At the transition-state theory on r2SCAN+rVV10 level, the reaction O-[C3H9Si]* + HfI4 → O-HfI3* + [C3H9Si]I at a full inhibitor layer of (dimethylamino)trimethylsilane (bound by SiMe3(NMe2) + H* → SiC3H9* + C2H7N; 2.5 per nm²), less one molecule per cell, on amorphous HfO₂ with 6.7×10¹⁴ OH/cm² (1.19 nm² cell, gas at 10 Pa) (remark: not checked against measurements; one patch of a glass that a learned potential made; with estimated vibrations) shows a log10(A / s⁻¹) for the reaction from the adsorbed state at 250 °C of 13.1 and a log10 of the rate constant from the adsorbed state in s⁻¹ at 250 °C of -1.3.

At the transition-state theory on r2SCAN+rVV10 level, the reaction HfCl4 → HfCl3* + Cl* at a full inhibitor layer of butylphosphonic acid (bound by BuPO3H2 → PC4H10O3* + ½ H2; 5.9 per nm²), less one molecule per cell, on clean Mo(110) surface (1.54 nm² cell, gas at 10 Pa) (remark: not checked against measurements; a lower path may exist; an unconfirmed saddle; the reference layer relaxed to a lower form; the top may be a constrained point on the way into the layer; with estimated vibrations) shows a log10(A / s⁻¹) for the reaction from the adsorbed state at 250 °C of 12.5 and a log10 of the rate constant from the adsorbed state in s⁻¹ at 250 °C of -3.6.